Within DFT-r2SCAN, the Ag-Pt compound AgPt₇ [R3̄m, #166] (at p = 2.5 GPa) is found to have a density of states within about 0.2 eV of the Fermi level of 1.470 states/eV per atom.

the Pd-Ni-Cu-In compound PdNi₂Cu₂In [P3m1, #156] was studied in PBEsol+SOC, where its density of states within about 0.2 eV of the Fermi level equals 0.591 states/eV per atom.

Within r2SCAN+SOC, Rh5Al3 [Cmmm] (+2% biaxial strain in the (010) plane) is found to have a density of states within about 0.2 eV of the Fermi level of 0.580 states/eV per atom.

Within HSEsol, RuNi2Pt2Pd [P4/mmm] (-1% biaxial strain in the (001) plane) is found to have a density of states within about 0.2 eV of the Fermi level of 0.503 states/eV per atom, a spin polarisation near the Fermi level of -19.64 % and a largest spin moment on one atom of 1.206 μB.

Within LAK, the titanium vanadium oxide TiVO₄ [I4̄m2, #119] (biaxially strained by +1.5% in the (001) plane, cell otherwise fixed) is found to have a density of states within about 0.2 eV of the Fermi level of 0.569 states/eV per atom, a spin polarisation near the Fermi level of 100 % and a largest spin moment on one atom of 1.067 μB.

Within DFT-r2SCAN, the titanium scandium bromide TiScBr₆ [R3̄, #148] (remark: doubtful: the run may have ended in a false, metastable or unconverged electronic or spin state) is found to have a density of states within about 0.2 eV of the Fermi level of 0.601 states/eV per atom.

Within DFT-HSE06, the yttrium cobalt palladium carbide Y₂CoPdC [P4/mmm, #123] (+2% equibiaxial strain in (001)) is found to have a density of states within about 0.2 eV of the Fermi level of 0.335 states/eV per atom.

the Fe-Pt-Ni compound FePt₂Ni [P4/mmm, #123] (-0.75% equibiaxial strain in (001)) was studied in LDA (VWN), where its density of states within about 0.2 eV of the Fermi level equals 1.015 states/eV per atom, its mean Fermi velocity equals 2.902 10⁵ m/s, its spin polarisation near the Fermi level equals -56.04 % and its largest spin moment on one atom equals 3.082 μB.

Within DFT-HSE06, the niobium titanium tungsten carbide Nb₂TiWC₄ [P3m1, #156] is found to have a density of states within about 0.2 eV of the Fermi level of 0.441 states/eV per atom.

Within DFT-PBEsol, the Fe-Co-Ni compound Fe₂CoNi [P4/mmm, #123] (biaxially strained by -4.5% in the (110) plane, cell otherwise fixed) is found to have a density of states within about 0.2 eV of the Fermi level of 1.102 states/eV per atom, a mean Fermi velocity of 2.467 10⁵ m/s, a spin polarisation near the Fermi level of -67.74 %, a largest spin moment on one atom of 2.533 μB, an energy relative to the unstrained cell of 83.68 meV/atom and a mean in-plane stress, positive in tension of -30.49 GPa.

the Nb-Zr-V-Bi compound Nb₃Zr₃VBi₂ [P6̄2m, #189] was studied in DFT-r2SCAN, where its density of states within about 0.2 eV of the Fermi level equals 0.996 states/eV per atom.

Within DFT-PBEsol, In₅N₄P [R3m, #160] (uniaxially strained by +1% along [112̄0]) is found to have a density of states within about 0.2 eV of the Fermi level of 0.061 states/eV per atom, an energy relative to the unstrained cell of 0.601 meV/atom and a uniaxial stress, positive in tension of 1.185 GPa.

the Pd-Zn-Al compound Pd₄Zn₃Al [I4/mmm, #139] was studied in DFT-r2SCAN, where its density of states within about 0.2 eV of the Fermi level equals 0.348 states/eV per atom.

the tungsten molybdenum nitride WMo₅N₃ [P3m1, #156] was studied in optB86b-vdW, where its density of states within about 0.2 eV of the Fermi level equals 0.560 states/eV per atom.

Within PBEsol+SOC, tetrataenite (NiFe) (shear strain of +1.12% between the [001] and [100] directions) is found to have a density of states within about 0.2 eV of the Fermi level of 0.637 states/eV per atom, a largest spin moment on one atom of 2.530 μB and a largest orbital moment on one atom, in size of 0.046 μB. When unstrained Fe0.5Ni0.5 (alloy, Fm-3m) is measured, the ordered moment is 2.54 μB (single crystal, for Fe, 300 K, disordered, neutron scattering).

Within MVS, the Sc-Ni-Pt-Pd compound Sc₄NiPt₂Pd [R3̄m, #166] is found to have a density of states within about 0.2 eV of the Fermi level of 0.637 states/eV per atom.

the Sr-Pt-Au-Ga compound Sr₂Pt₃AuGa₄ [P4̄m2, #115] was studied in DFT-PBEsol, where its density of states within about 0.2 eV of the Fermi level equals 0.498 states/eV per atom.

the Co-Al compound CoAl₃ [P6₃/mmc, #194] (uniaxial [0001] strain of +2.25%, laterally clamped) was studied in HSE12s, where its density of states within about 0.2 eV of the Fermi level equals 0.148 states/eV per atom, its energy relative to the unstrained cell equals 6.373 meV/atom and its uniaxial stress, positive in tension equals 6.524 GPa.

tin ditelluride [P6₃mc, #186] (uniaxially strained by +1.5% along [0001]) was studied in rMS-RPBEl, where its density of states within about 0.2 eV of the Fermi level equals 0.438 states/eV per atom.

Within AM05, the Ce-Pt compound CePt [Pm3̄m, #221] (remark: doubtful: the run may have ended in a false, metastable or unconverged electronic or spin state) is found to have a density of states within about 0.2 eV of the Fermi level of 3.488 states/eV per atom, a mean Fermi velocity of 1.717 10⁵ m/s and a largest spin moment on one atom of 0.000 μB.

Within DFT-PBEsol, KCuZnO2 [C2/m] is found to have a density of states within about 0.2 eV of the Fermi level of 0.167 states/eV per atom.

the Hf-Ru-Cu compound HfRu₂Cu [P4/mmm, #123] was studied in mBEEF, where its density of states within about 0.2 eV of the Fermi level equals 0.937 states/eV per atom and its mean Fermi velocity equals 4.002 10⁵ m/s.

Within DFT-r2SCAN, Hf4Fe3Co [Pmmm] is found to have a density of states within about 0.2 eV of the Fermi level of 0.439 states/eV per atom, a spin polarisation near the Fermi level of 55.80 % and a largest spin moment on one atom of 1.200 μB.

the Ni-Ag-Cu compound NiAg₂Cu₄ [R3m, #160] was studied in OFR2, where its density of states within about 0.2 eV of the Fermi level equals 0.449 states/eV per atom, its spin polarisation near the Fermi level equals -11.06 % and its largest spin moment on one atom equals 0.177 μB.

Mg₃Ag₂P₂S [P4/mmm, #123] (at p = 16 GPa) was studied in LAK, where its density of states within about 0.2 eV of the Fermi level equals 0.369 states/eV per atom.

Sr3MgO [Pm-3m] was studied in vdW-DF2, where its density of states within about 0.2 eV of the Fermi level equals 0.749 states/eV per atom.

Within LDA (VWN), the tin telluride SnTe₃ [P4/nmm, #129] (initialized in the P4/nmm phase) is found to have a density of states within about 0.2 eV of the Fermi level of 0.457 states/eV per atom.

AgCu₂AsTe₃S [Cm, #8] was studied in PBEsol+D3(BJ), where its density of states within about 0.2 eV of the Fermi level equals 0.214 states/eV per atom.

Within DFT (LDA), rock-salt vanadium(III) nitride (at p = 8 GPa) is found to have a density of states within about 0.2 eV of the Fermi level of 0.746 states/eV per atom and a mean Fermi velocity of 4.815 10⁵ m/s.

Within DFT-HSE06, the Ni-Cu-Ga compound Ni₃Cu₃Ga₂ [Pmmm, #47] (remark: doubtful) is found to have a density of states within about 0.2 eV of the Fermi level of 0.200 states/eV per atom.

the Ru-Ni compound Ru₇Ni [Pmmm, #47] was studied in DFT-r2SCAN, where its density of states within about 0.2 eV of the Fermi level equals 0.978 states/eV per atom.

Within OFR2, the Ta-W-Mo compound Ta₃W₂Mo₃ [Immm, #71] (uniaxially strained by +2.4% along [010]) is found to have a density of states within about 0.2 eV of the Fermi level of 0.481 states/eV per atom.